trigonal Hf6C2O in P-31m
functional: r2SCAN meta-GGA
D(E) averaged from about 0.4 eV below to about 0.4 eV above EF: 0.674 states/eV per atom
largest normal-mode wavenumber at the simulation cell's Brillouin-zone center: 602.7 cm^-1

BTeF in Amm2
functional: HSE06+D3
calculated density: 3.389 g cm⁻³
nearest-neighbor distance averaged over all atoms: 1.602 Å
a-axis length: 3.527 Å
unit-cell edge length b: 7.411 Å
unit cell dimension c: 5.901 Å
average of the 2 shortest interatomic distances from the Te site: 2.175 Å

cubic SnC2N4 in Pn-3m
functional: DFT (PBEsol)
average volume per atom: 27.8 Å³/atom

Bi2S2Te in C2/m
functional: HSE06+D3(BJ)
bulk modulus K: 42 GPa

orthorhombic Al2PAs in Pmc21, +0.5% uniaxial strain along [100]
functional: GLLB-SC
computed band gap: 2.96 eV

K2NiF4-type ZrBa2O4, -1% uniaxial strain along [100]
functional: HSE06 hybrid DFT
computed lowest direct band-gap energy E_dir: 4.801 eV

AuNiO2 in P63/mmc
functional: MACE-MPA-0 (machine-learned potential)
average volume per atom: 11.9 Å³/atom

tetragonal BiMgRb in P4/nmm
functional: PET-OMat-S (machine-learned potential)
shear modulus (VRH average): 11.58 GPa
polycrystalline Young's modulus (Hill): 28.44 GPa
c11: 40.53 GPa
c12: 7.77 GPa
c13: 10.18 GPa
c33: 23.48 GPa

cubic TaInBa2O6 in Fm-3m
functional: r2SCAN meta-GGA
lowest zone-center optical phonon frequency (negative if imaginary): 68.59 cm^-1

monoclinic Al3InAsSb3 in Cm, at 1 GPa
functional: DFT (PBEsol)
average volume per atom: 28.3 Å³/atom

rhombohedral Ag2LaMg in R-3m
functional: HSE06 hybrid DFT
E_form: -0.30 eV/atom

trigonal CuAg5 in P-3m1
functional: DFT (PBEsol)
D(E) averaged from about 0.2 eV below to about 0.2 eV above EF: 0.271 states/eV per atom
polarization-averaged intraband plasma energy: 8.952 eV
in-plane Drude plasma frequency: 9.047 eV
bare c-axis plasma frequency ωp,c: 8.759 eV
mean ρ0 × λ over crystal directions: 8.206 10⁻¹⁶ Ω m²
resistivity–mean free path product in the basal plane: 7.991 10⁻¹⁶ Ω m²